Computed values

Crystal  Symmetry  System  Method  Remark  Result
InAlSe2  P-1  (010) surface, 15.1 Å film  TM  doubtful: it includes the strain energy of another functional's geometry  γ_surf 0.2 J/m²
Ba2SrZn2Ga2  R-3m  (11-20) surface, 6.7 Å film  HISS  -  calculated E_gap 0.0 eV
Al2TaNbO8  Cm  -  r²SCAN  -  mean separation ⟨d⟩ between aluminum and its 6 closest neighbors 1.911 angstrom
SrAuIn  Pnma  (100) surface, 15.3 Å film  r²SCAN  -  γ_surf 0.9 J/m²
BaCaNi2Si2  P4mm  -  r²SCAN  -  unit-cell edge length a 3.982 angstrom; lattice parameter c 8.806 angstrom
NiAgCu3 (11-20)  R3m  5.2 Å film  r²SCAN  -  calculated E_gap 0.0 eV
Mg3CdZn4O8  C2  -  PBEsol  -  formation energy from the elements -1.8 eV atom⁻¹
potassium plumbite  P-1  F substitutional on O (site 1 of 4), 1 in 16  GW (G0W0 from r2SCAN)  doubtful  calculated largest E_g near the Fermi energy 2.042 eV